According to DFT-r2SCAN, Co2Zr2TaN5 in P1 has a formation energy from the elements of -1.04 eV per atom.
According to r2SCAN+U, Mo₅Cr₂YO₁₂ in R3 has a formation energy from the elements of -2.25 eV per atom.